crystal  space group  case  functional  remark  highest phonon wavenumber at q = 0 (without LO–TO splitting) [cm^-1]
tetragonal Mg3SnSe4  I-42m, No. 121  -  PET-OMAD-S (machine-learned potential)  without LO-TO splitting  283
trigonal ZrP2O6F2  P-3m1, No. 164  (0001) biaxial strain, ε = +3%  HSE06+D3(BJ)  without LO-TO splitting  1137
orthorhombic ZrV2O4  Imma, No. 74  -  r2SCAN  without LO-TO splitting  668
BaMg4Ga2Si  P4/mmm  -  r2SCAN  without LO-TO splitting  281
MoSi2-type Au2Al  -  -  LDA  without LO-TO splitting  201
monoclinic SnSe2O6  P21/c, No. 14  (100) biaxial strain, ε = -1.2%  SevenNet-l3i5 (machine-learned potential)  without LO-TO splitting  827
hexagonal PtNi5  P-6m2, No. 187  -  r2SCAN  doubtful: the run may have ended in a false, metastable or unconverged electronic or spin state; without LO-TO splitting  266
tetragonal Cd5S2Se2Te  I-4m2, No. 119  -  PET-OMat-S (machine-learned potential)  without LO-TO splitting  251
tetragonal BaCd3Te4  P4/mmm, No. 123  -  MACE-MPA-0 (machine-learned potential)  without LO-TO splitting  159
trigonal Lu2Tl2SSe3  P3m1, No. 156  -  PBEsol  without LO-TO splitting  249
monoclinic In4BAs2PSb2  Cm, No. 8  (001) biaxial strain, ε = -0.8%  MACE-MPA-0 (machine-learned potential)  without LO-TO splitting  448
Ta5Pd2  I4/mmm  +2.4% biaxial strain in the (001) plane  EAM (force field)  without LO-TO splitting  155
cubic LaYPtPd  F-43m, No. 216  -  PET-OMat-S (machine-learned potential)  without LO-TO splitting  136
rhombohedral BaPdLiIn  R3m, No. 160  -  HSE06  without LO-TO splitting  369
La2ScGe2  Immm  -  PET-OMAD-S (machine-learned potential)  without LO-TO splitting  223
tetragonal Ti2Ni3Al  P4/mmm, No. 123  -  PBEsol  without LO-TO splitting  319
rhombohedral LaAuO2  R-3m, No. 166  (0001) biaxial strain, ε = +1%  BLYP  without LO-TO splitting  570
cubic LuNi4Au  F-43m, No. 216  -  PBEsol  without LO-TO splitting  340
tetragonal Mg2CdZn2Te5  I-4m2, No. 119  -  PET-OMAD-S (machine-learned potential)  without LO-TO splitting  289
Ga3NPSb  P3m1  at 6 GPa  r2SCAN  without LO-TO splitting  605
monoclinic As2Se3  C2/m, No. 12  -3% uniaxial strain parallel to [100]  PET-OMat-S+D3(BJ) (machine-learned potential)  without LO-TO splitting  244
TeS  P1  -1% biaxial strain in the (001) plane  PBEsol  without LO-TO splitting  383
tetragonal TiNbSn2As2  P4mm, No. 99  -  SevenNet-0 (machine-learned potential)  without LO-TO splitting  257
Y2Ni2Ga  Immm  +1.5% biaxial strain in the (001) plane, other dimensions held  PBEsol  without LO-TO splitting  194
cubic IrCu  Pm-3m, No. 221  -  r2SCAN  without LO-TO splitting  249
Hf4Te3Se  C2  -  PBEsol  without LO-TO splitting  215
Cd3HgZn3Se7  R3m  -  PET-MAD-S 1.6 (machine-learned potential)  without LO-TO splitting  233
Sr4AsP11  P1  on the lattice of Ba4AsP11  HSE06  without LO-TO splitting  472
orthorhombic SiSn  Amm2, No. 38  -  LDA  without LO-TO splitting  401
orthorhombic Y2PtGe  Amm2, No. 38  -  r2SCAN  without LO-TO splitting  193
NaSrHgBi  F-43m  -  LDA  without LO-TO splitting  143
hexagonal Rh4CuAl5  P-6m2, No. 187  -  HSE06  without LO-TO splitting  376